First-principles data

Q: What does ωB97X-D3(BJ) give for the gas-phase silylation reaction MoOCl<sub>3</sub> + SiHCl<sub>3</sub> → MoO(SiCl<sub>3</sub>)Cl<sub>2</sub> + HCl?
A: The Mo-Cl distance (reacting bond in the first reactant) is 2.24 Å, the Mo-Cl Mayer bond order (reacting bond in the first reactant) is 1.09, the Hirshfeld charge on the Mo in the first reactant is 0.76 e, the H-Si distance (reacting bond in the second reactant) is 1.47 Å and the H-Si Mayer bond order (reacting bond in the second reactant) is 0.94.

Q: What does ωB97X-D3(BJ) give for the reactant complex of the gas-phase protolysis MoOCl4 + CH3OH → MoO(CH3O)Cl3 + HCl (singlet)?
A: The Mo-Cl distance (bond that the reaction breaks) is 2.31 Å, the Mo-Cl Mayer bond order (bond that the reaction breaks) is 1.03, the H-O distance (bond that the reaction breaks) is 0.97 Å, the H-O Mayer bond order (bond that the reaction breaks) is 0.94, the Mo-O distance (bond that the reaction forms) is 2.41 Å and the Mo-O Mayer bond order (bond that the reaction forms) is 0.25.